DFT results

We ran r2SCAN+rVV10 on monoclinic MgNaSbTe3 (space group P2_1/m) and found that its principal component of the electric field gradient at the sodium site is 0.171 ×10²¹ V/m², its asymmetry parameter η of the Na EFG tensor is 0.68, its absolute value of eQV_zz/h at the sodium nucleus is 0.431 MHz, its Na NQR frequency ν_NQR (highest line) is 0.231 MHz, its principal component of the electric field gradient at the magnesium site is 0.41 ×10²¹ V/m² and its asymmetry parameter η of the Mg EFG tensor is 0.76.
We ran r2SCAN on BiScRuO6 (space group P-31c) and found that its principal component of the electric field gradient at the bismuth site is -4.28 ×10²¹ V/m², its asymmetry parameter η of the Bi EFG tensor is 0.00, its absolute value of eQV_zz/h at the bismuth nucleus is 43.7 MHz, its Bi NQR frequency ν_NQR (highest line) is 7.29 MHz, its principal component of the electric field gradient at the scandium site is 1.58 ×10²¹ V/m² and its asymmetry parameter η of the Sc EFG tensor is 0.00.
We ran r2SCAN on hexagonal Al2Cu4HfSr (space group P-6m2) and found that its principal component of the electric field gradient at the strontium site is -2.48 ×10²¹ V/m², its asymmetry parameter η of the Sr EFG tensor is 0.00, its absolute value of eQV_zz/h at the strontium nucleus is 18.3 MHz, its Sr NQR frequency ν_NQR (highest line) is 3.05 MHz, its principal component of the electric field gradient at the hafnium site is -10.1 ×10²¹ V/m² and its asymmetry parameter η of the Hf EFG tensor is 0.00.
We ran r2SCAN on monoclinic O6Se2Th (space group P2_1/c) and found that its principal component of the electric field gradient at the thorium site is 18.6 ×10²¹ V/m², its asymmetry parameter η of the Th EFG tensor is 0.84, its absolute value of eQV_zz/h at the thorium nucleus is 1397 MHz and its Th NQR frequency ν_NQR (highest line) is 379 MHz.
We ran r2SCAN on tetragonal BaNi8P4 (space group I4/m) and found that its principal component of the electric field gradient at the barium site is 12.9 ×10²¹ V/m², its asymmetry parameter η of the Ba EFG tensor is 0.00, its absolute value of eQV_zz/h at the barium nucleus is 73.4 MHz, its Ba NQR frequency ν_NQR (highest line) is 36.7 MHz, its principal component of the electric field gradient at the phosphorus site is -2.46 ×10²¹ V/m² and its asymmetry parameter η of the P EFG tensor is 0.38.
We ran r2SCAN on CsAuF6 (space group R-3) and found that its principal component of the electric field gradient at the cesium site is 1.23 ×10²¹ V/m², its asymmetry parameter η of the Cs EFG tensor is 0.00, its absolute value of eQV_zz/h at the cesium nucleus is 0.102 MHz, its Cs NQR frequency ν_NQR (highest line) is 0.022 MHz, its principal component of the electric field gradient at the fluorine site is 29.0 ×10²¹ V/m² and its asymmetry parameter η of the F EFG tensor is 0.04.
We ran r2SCAN on orthorhombic FeIr2W (space group Pmmm) and found that its principal component of the electric field gradient at the tungsten site is -8.10 ×10²¹ V/m², its asymmetry parameter η of the W EFG tensor is 0.82, its principal component of the electric field gradient at the iron site is -2.86 ×10²¹ V/m² and its asymmetry parameter η of the Fe EFG tensor is 0.90.
We ran r2SCAN on MoRh5Ga4 (space group P4/mmm) and found that its principal component of the electric field gradient at the molybdenum site is 3.52 ×10²¹ V/m², its asymmetry parameter η of the Mo EFG tensor is 0.00, its absolute value of eQV_zz/h at the molybdenum nucleus is 1.87 MHz and its Mo NQR frequency ν_NQR (highest line) is 0.562 MHz.
We ran r2SCAN+rVV10 on NH4Sn(C2O4)F (space group P21/c) and found that its principal component of the electric field gradient at the fluorine site is 7.57 ×10²¹ V/m² and its asymmetry parameter η of the F EFG tensor is 0.31.
We ran r2SCAN+rVV10 on tetragonal BCaFe (space group P4/nmm) and found that its principal component of the electric field gradient at the boron site is 1.27 ×10²¹ V/m², its asymmetry parameter η of the B EFG tensor is 0.00, its absolute value of eQV_zz/h at the boron nucleus is 1.25 MHz and its B NQR frequency ν_NQR (highest line) is 0.624 MHz.
When triclinic C14H14O2Se (space group P-1) is calculated with r2SCAN+rVV10, the principal component of the electric field gradient at the selenium site is -39.8 ×10²¹ V/m² and the asymmetry parameter η of the Se EFG tensor is 0.77.
When triclinic Br8H2KSb (space group P-1) is calculated with r2SCAN+rVV10, the principal component of the electric field gradient at the potassium site is -1.46 ×10²¹ V/m², the asymmetry parameter η of the K EFG tensor is 0.30, the absolute value of eQV_zz/h at the potassium nucleus is 2.13 MHz, the K NQR frequency ν_NQR (highest line) is 1.08 MHz, the principal component of the electric field gradient at the antimony site is 1.95 ×10²¹ V/m² and the asymmetry parameter η of the Sb EFG tensor is 0.55.
We ran r2SCAN on orthorhombic B4TiW (space group Immm) and found that its principal component of the electric field gradient at the boron site is 0.31 ×10²¹ V/m², its asymmetry parameter η of the B EFG tensor is 0.81, its absolute value of eQV_zz/h at the boron nucleus is 0.308 MHz and its B NQR frequency ν_NQR (highest line) is 0.170 MHz.
We ran r2SCAN on orthorhombic Au6Cs5Rb (space group Immm) and found that its principal component of the electric field gradient at the rubidium site is 0.32 ×10²¹ V/m², its asymmetry parameter η of the Rb EFG tensor is 0.07, its absolute value of eQV_zz/h at the rubidium nucleus is 1.04 MHz and its Rb NQR frequency ν_NQR (highest line) is 0.522 MHz.
We ran r2SCAN on ScVPd6 (space group P4/mmm) and found that its principal component of the electric field gradient at the scandium site is 0.30 ×10²¹ V/m², its asymmetry parameter η of the Sc EFG tensor is 0.00, its absolute value of eQV_zz/h at the scandium nucleus is 1.60 MHz, its Sc NQR frequency ν_NQR (highest line) is 0.343 MHz, its principal component of the electric field gradient at the vanadium site is -1.83 ×10²¹ V/m² and its asymmetry parameter η of the V EFG tensor is 0.00.
When orthorhombic Ga2PdSc (space group Pnma) is calculated with r2SCAN, the principal component of the electric field gradient at the scandium site is 1.26 ×10²¹ V/m², the asymmetry parameter η of the Sc EFG tensor is 0.31, the absolute value of eQV_zz/h at the scandium nucleus is 6.68 MHz, the Sc NQR frequency ν_NQR (highest line) is 1.42 MHz, the principal component of the electric field gradient at the palladium site is -3.44 ×10²¹ V/m² and the asymmetry parameter η of the Pd EFG tensor is 0.49.
When BaPtCuAl (space group R3m) is calculated with r2SCAN, the principal component of the electric field gradient at the barium site is -19.0 ×10²¹ V/m², the asymmetry parameter η of the Ba EFG tensor is 0.00, the absolute value of eQV_zz/h at the barium nucleus is 108 MHz, the Ba NQR frequency ν_NQR (highest line) is 54.2 MHz, the principal component of the electric field gradient at the copper site is 6.59 ×10²¹ V/m² and the asymmetry parameter η of the Cu EFG tensor is 0.00.
We ran r2SCAN on tetragonal AuHLa (space group P4/nmm) and found that its principal component of the electric field gradient at the lanthanum site is 0.66 ×10²¹ V/m², its asymmetry parameter η of the La EFG tensor is 0.00, its absolute value of eQV_zz/h at the lanthanum nucleus is 3.30 MHz, its La NQR frequency ν_NQR (highest line) is 0.708 MHz and its principal component of the electric field gradient at the hydrogen site is 0.01 ×10²¹ V/m².
When La2MnAgC (space group P4/mmm) is calculated with r2SCAN, the principal component of the electric field gradient at the lanthanum site is -30.9 ×10²¹ V/m², the asymmetry parameter η of the La EFG tensor is 0.02, the absolute value of eQV_zz/h at the lanthanum nucleus is 154 MHz, the La NQR frequency ν_NQR (highest line) is 32.9 MHz, the principal component of the electric field gradient at the manganese site is -19.8 ×10²¹ V/m² and the asymmetry parameter η of the Mn EFG tensor is 0.00.
When monoclinic Pd2Pt8Sb (space group C2/m) is calculated with r2SCAN, the principal component of the electric field gradient at the palladium site is 1.80 ×10²¹ V/m², the asymmetry parameter η of the Pd EFG tensor is 0.27, the absolute value of eQV_zz/h at the palladium nucleus is 28.7 MHz, the Pd NQR frequency ν_NQR (highest line) is 8.47 MHz, the principal component of the electric field gradient at the antimony site is 3.53 ×10²¹ V/m² and the asymmetry parameter η of the Sb EFG tensor is 0.81.
We ran r2SCAN+rVV10 on monoclinic C14H17NO2 (space group P2_1) and found that its principal component of the electric field gradient at the nitrogen site is -7.87 ×10²¹ V/m², its asymmetry parameter η of the N EFG tensor is 0.05, its absolute value of eQV_zz/h at the nitrogen nucleus is 3.89 MHz and its N NQR frequency ν_NQR (highest line) is 2.97 MHz.
We ran r2SCAN+rVV10 on orthorhombic AlCrS3 (space group Cmc2_1) and found that its principal component of the electric field gradient at the aluminum site is 1.57 ×10²¹ V/m², its asymmetry parameter η of the Al EFG tensor is 0.74, its absolute value of eQV_zz/h at the aluminum nucleus is 5.58 MHz, its Al NQR frequency ν_NQR (highest line) is 1.54 MHz, its principal component of the electric field gradient at the chromium site is -0.77 ×10²¹ V/m² and its asymmetry parameter η of the Cr EFG tensor is 0.47.
When monoclinic CoCrLa2O6 (space group P2_1/c) is calculated with r2SCAN+U, the principal component of the electric field gradient at the lanthanum site is -9.85 ×10²¹ V/m², the asymmetry parameter η of the La EFG tensor is 0.28, the absolute value of eQV_zz/h at the lanthanum nucleus is 49.1 MHz, the La NQR frequency ν_NQR (highest line) is 10.4 MHz, the principal component of the electric field gradient at the cobalt site is -2.04 ×10²¹ V/m² and the asymmetry parameter η of the Co EFG tensor is 0.16.
When CeAgTeSe (space group R-3m) is calculated with r2SCAN+rVV10, the principal component of the electric field gradient at the silver site is -0.87 ×10²¹ V/m², the asymmetry parameter η of the Ag EFG tensor is 0.00, the principal component of the electric field gradient at the tellurium site is -1.72 ×10²¹ V/m², the asymmetry parameter η of the Te EFG tensor is 0.00, the principal component of the electric field gradient at the selenium site is -0.64 ×10²¹ V/m² and the asymmetry parameter η of the Se EFG tensor is 0.04.